DFT results

| formula | symmetry | theory | remark | result |
|---|---|---|---|---|
| BaCaHgBi2 | Cmc2_1 | DFT (r2SCAN) | - | Hill shear modulus 19.12 GPa; polycrystalline Young's modulus (Hill) 47.98 GPa; VRH Poisson's ratio 0.255; longitudinal acoustic velocity (polycrystalline average) 2.772 km s⁻¹; polycrystalline shear wave velocity 1.590 km s⁻¹; θD^el 160.8 K |
| BaSrAg2Au2Sn2Se8 | P2 | PET-OMat-S (machine-learned potential) | - | Hill shear modulus 6.44 GPa; polycrystalline Young's modulus (Hill) 17.83 GPa; highest Γ-point phonon frequency of the simulation cell 228.1 cm-1; formation energy referenced to the C2 phases of BaAgAuSnSe4 and SrAgAuSnSe4 0.971 meV/atom; VRH Poisson's ratio 0.384; longitudinal acoustic velocity (polycrystalline average) 2.381 km s⁻¹ |
| MgBeSn2As4 | I-4 | DFT-PBEsol | - | Hill shear modulus 29.37 GPa; polycrystalline Young's modulus (Hill) 75.55 GPa; elastic stiffness c11 81.90 GPa; elastic stiffness c12 46.68 GPa; elastic stiffness c13 45.40 GPa; elastic stiffness c33 92.04 GPa |
| Fe3Co2Pt4 | C2/m | MACE-MPA-0 (machine-learned potential) | - | Hill shear modulus 85.99 GPa; polycrystalline Young's modulus (Hill) 227.0 GPa; VRH Poisson's ratio 0.320; longitudinal acoustic velocity (polycrystalline average) 4.748 km s⁻¹; polycrystalline shear wave velocity 2.444 km s⁻¹; θD^el 340.9 K |
| ordered Mg2Si0.25Ge0.75 | Pm-3m | DFT-PBEsol | - | Hill shear modulus 43.23 GPa; polycrystalline Young's modulus (Hill) 102.5 GPa; highest Γ-point phonon frequency of the simulation cell 325.9 cm-1; formation energy referenced to the Fm-3m phases of Mg2Ge and Mg2Si 0.016 meV/atom; VRH Poisson's ratio 0.185; longitudinal acoustic velocity (polycrystalline average) 6.259 km s⁻¹ |
| PtNi12Sb3 | P4/mmm | MACE-MPA-0 (machine-learned potential) | - | Hill shear modulus 70.57 GPa; polycrystalline Young's modulus (Hill) 186.4 GPa; elastic stiffness c11 250.9 GPa; elastic stiffness c12 132.8 GPa; elastic stiffness c13 138.3 GPa; elastic stiffness c33 242.5 GPa |
| CaTaN2 | R-3m | PET-MAD-S 1.6 (machine-learned potential) | - | Hill shear modulus 141.3 GPa; polycrystalline Young's modulus (Hill) 345.7 GPa; elastic stiffness c11 424.7 GPa; elastic stiffness c12 121.8 GPa; elastic stiffness c13 100.0 GPa; elastic stiffness c33 384.9 GPa |
| Ta3W3Mo2 | Immm | PET-OMat-S (machine-learned potential) | - | Hill shear modulus 87.17 GPa; polycrystalline Young's modulus (Hill) 233.6 GPa; VRH Poisson's ratio 0.340; longitudinal acoustic velocity (polycrystalline average) 4.751 km s⁻¹; polycrystalline shear wave velocity 2.339 km s⁻¹; θD^el 305.6 K |
| Nb2Cu3Al | P6_3/mmc | PET-OMat-S (machine-learned potential) | - | Hill shear modulus 75.16 GPa; polycrystalline Young's modulus (Hill) 195.2 GPa; elastic stiffness c11 255.9 GPa; elastic stiffness c12 108.9 GPa; elastic stiffness c13 117.3 GPa; elastic stiffness c33 256.2 GPa |
| Cs2BaSrTe2F2 | P4mm | DFT (LDA) | - | Hill shear modulus 15.15 GPa; polycrystalline Young's modulus (Hill) 39.60 GPa; highest Γ-point phonon frequency of the simulation cell 247.4 cm-1; VRH Poisson's ratio 0.307 |
| Pb4Sn4Se2Te5S | C2/m | PET-OMAD-S (machine-learned potential) | - | Hill shear modulus 23.66 GPa; polycrystalline Young's modulus (Hill) 60.98 GPa; highest Γ-point phonon frequency of the simulation cell 153.5 cm-1; VRH Poisson's ratio 0.289; longitudinal acoustic velocity (polycrystalline average) 3.292 km s⁻¹; polycrystalline shear wave velocity 1.794 km s⁻¹ |
| InAlSb2 | P3m1 | DFT (r2SCAN) | - | Hill shear modulus 26.72 GPa; polycrystalline Young's modulus (Hill) 67.87 GPa; elastic stiffness c11 87.79 GPa; elastic stiffness c12 33.72 GPa; elastic stiffness c13 23.82 GPa; elastic stiffness c33 104.8 GPa |
| CdHg6SeTe4S2 | Cm | Stillinger-Weber (force field) | - | Hill shear modulus 17.79 GPa; polycrystalline Young's modulus (Hill) 47.60 GPa; highest Γ-point phonon frequency of the simulation cell 332.7 cm-1; formation energy referenced to the Imm2 phases of CdHg6SeTe6 and CdHg6SeS6 9.980 meV/atom; VRH Poisson's ratio 0.338; longitudinal acoustic velocity (polycrystalline average) 3.064 km s⁻¹ |
| Ba2SiTe4 | P2_1/m | DFT-PBEsol | - | Hill shear modulus 10.82 GPa; polycrystalline Young's modulus (Hill) 28.45 GPa; VRH Poisson's ratio 0.314; longitudinal acoustic velocity (polycrystalline average) 2.724 km s⁻¹; polycrystalline shear wave velocity 1.418 km s⁻¹; θD^el 143.3 K |
| Hf4Pd2Ag3Au3 | I4mm | MACE-MPA-0 (machine-learned potential) | - | Hill shear modulus 35.11 GPa; polycrystalline Young's modulus (Hill) 97.85 GPa; highest Γ-point phonon frequency of the simulation cell 169.0 cm-1; formation energy referenced to the P4mm phases of Hf2PdAu3 and Hf2PdAg3 -1.680 meV/atom; VRH Poisson's ratio 0.394; longitudinal acoustic velocity (polycrystalline average) 3.786 km s⁻¹ |
| Yb2Pd3Ir | R-3m | SevenNet-l3i5 (machine-learned potential) | - | Hill shear modulus 40.06 GPa; polycrystalline Young's modulus (Hill) 108.8 GPa; highest Γ-point phonon frequency of the simulation cell 260.4 cm-1; VRH Poisson's ratio 0.358; longitudinal acoustic velocity (polycrystalline average) 3.758 km s⁻¹; polycrystalline shear wave velocity 1.766 km s⁻¹ |
| Cd5HgS2Se4 | P1 | PET-OMAD-S (machine-learned potential) | - | Hill shear modulus 14.18 GPa; polycrystalline Young's modulus (Hill) 39.06 GPa; highest Γ-point phonon frequency of the simulation cell 267.9 cm-1; formation energy referenced to the Cc phases of Cd3SSe2 and Hg3SSe2 3.900 meV/atom; VRH Poisson's ratio 0.378; longitudinal acoustic velocity (polycrystalline average) 3.514 km s⁻¹ |
| LiCrSe2 | R-3m | SevenNet-l3i5 (machine-learned potential) | - | Hill shear modulus 22.60 GPa; polycrystalline Young's modulus (Hill) 58.22 GPa; elastic stiffness c11 93.23 GPa; elastic stiffness c12 35.65 GPa; elastic stiffness c13 27.13 GPa; elastic stiffness c33 58.93 GPa |
| CdPbP2 | I-42d | PET-MAD-S 1.6 (machine-learned potential) | - | Hill shear modulus 22.56 GPa; polycrystalline Young's modulus (Hill) 59.71 GPa; elastic stiffness c11 74.02 GPa; elastic stiffness c12 47.46 GPa; elastic stiffness c13 47.46 GPa; elastic stiffness c33 74.83 GPa |
| Cs2SrZn2Se4 | C2/m | DFT-PBEsol | - | Hill shear modulus 15.84 GPa; polycrystalline Young's modulus (Hill) 39.41 GPa; VRH Poisson's ratio 0.244; longitudinal acoustic velocity (polycrystalline average) 3.082 km s⁻¹; polycrystalline shear wave velocity 1.794 km s⁻¹ |
| Ba4Sr8Mg3In | I4mm | PET-OMat-S (machine-learned potential) | - | Hill shear modulus 7.91 GPa; polycrystalline Young's modulus (Hill) 19.63 GPa; highest Γ-point phonon frequency of the simulation cell 149.7 cm-1; formation energy referenced to the P4mm phases of BaSr2Mg and BaSr2In 4.344 meV/atom; VRH Poisson's ratio 0.240; longitudinal acoustic velocity (polycrystalline average) 2.736 km s⁻¹ |
| Pb3Hg3SeS5 | Cm | PET-OMAD-S (machine-learned potential) | - | Hill shear modulus 7.58 GPa; polycrystalline Young's modulus (Hill) 21.24 GPa; highest Γ-point phonon frequency of the simulation cell 283.1 cm-1; VRH Poisson's ratio 0.400; longitudinal acoustic velocity (polycrystalline average) 2.465 km s⁻¹; polycrystalline shear wave velocity 1.005 km s⁻¹ |
| Pt2PdIn4 | R-3m | PET-OMAD-S (machine-learned potential) | - | Hill shear modulus 19.44 GPa; polycrystalline Young's modulus (Hill) 54.87 GPa; elastic stiffness c11 111.9 GPa; elastic stiffness c12 99.92 GPa; elastic stiffness c13 87.44 GPa; elastic stiffness c33 166.2 GPa |
| SrFe2ZrO6 | Pmn21 | CHGNet 0.3.0 (machine-learned potential) | not the ground state | Hill shear modulus 51.53 GPa; polycrystalline Young's modulus (Hill) 136.6 GPa; VRH Poisson's ratio 0.326; longitudinal acoustic velocity (polycrystalline average) 6.082 km s⁻¹; polycrystalline shear wave velocity 3.093 km s⁻¹; θD^el 451.8 K |
| Y2Fe3Si | P63/mmc | DFT (r2SCAN) | doubtful | Hill shear modulus 54.41 GPa; polycrystalline Young's modulus (Hill) 137.0 GPa; elastic stiffness c11 169.5 GPa; elastic stiffness c12 72.52 GPa; elastic stiffness c13 47.01 GPa; elastic stiffness c33 180.8 GPa |
| ZnSiO3 | Pnma | DFT-PBEsol | - | Hill shear modulus 146.7 GPa; polycrystalline Young's modulus (Hill) 371.2 GPa; VRH Poisson's ratio 0.265 |
| SbTeSe | P-1 | DFT (r2SCAN) | doubtful | Hill shear modulus 10.57 GPa; polycrystalline Young's modulus (Hill) 26.80 GPa; VRH Poisson's ratio 0.267; longitudinal acoustic velocity (polycrystalline average) 2.415 km s⁻¹; polycrystalline shear wave velocity 1.361 km s⁻¹; θD^el 142.2 K |
| Mn2CoCu3Ni2 | Fmmm | PET-OMat-S (machine-learned potential) | - | Hill shear modulus 67.33 GPa; polycrystalline Young's modulus (Hill) 175.8 GPa; highest Γ-point phonon frequency of the simulation cell 285.8 cm-1; formation energy referenced to the P4/mmm phases of MnCo2Ni and MnCu2Ni 7.068 meV/atom; VRH Poisson's ratio 0.305; longitudinal acoustic velocity (polycrystalline average) 5.347 km s⁻¹ |
| Ca2AgGa5 | Cmcm | PET-MAD-S 1.6 (machine-learned potential) | - | Hill shear modulus 31.81 GPa; polycrystalline Young's modulus (Hill) 79.87 GPa; VRH Poisson's ratio 0.255; longitudinal acoustic velocity (polycrystalline average) 4.230 km s⁻¹; polycrystalline shear wave velocity 2.425 km s⁻¹; θD^el 292.6 K |
| Cd4Mg3ZnS2Te6 | Cm | PET-OMat-S (machine-learned potential) | - | Hill shear modulus 14.56 GPa; polycrystalline Young's modulus (Hill) 38.77 GPa; highest Γ-point phonon frequency of the simulation cell 273.1 cm-1; formation energy referenced to the P3m1 phases of Cd2Zn2STe3 and Cd2Mg2STe3 -19.15 meV/atom; VRH Poisson's ratio 0.331; longitudinal acoustic velocity (polycrystalline average) 3.532 km s⁻¹ |
| MgPdGa | Pnma | MACE-MPA-0 (machine-learned potential) | doubtful: it relaxed to a cell whose proportions differ from the given one's by over 8% | Hill shear modulus 26.55 GPa; polycrystalline Young's modulus (Hill) 71.18 GPa; VRH Poisson's ratio 0.340; longitudinal acoustic velocity (polycrystalline average) 4.121 km s⁻¹; polycrystalline shear wave velocity 2.027 km s⁻¹; θD^el 262.7 K |
| Mg2MnI6 | P-31m | rVV10 | - | Hill shear modulus 10.44 GPa; polycrystalline Young's modulus (Hill) 26.78 GPa; elastic stiffness c11 47.57 GPa; elastic stiffness c12 16.22 GPa; elastic stiffness c13 9.54 GPa; elastic stiffness c33 27.42 GPa |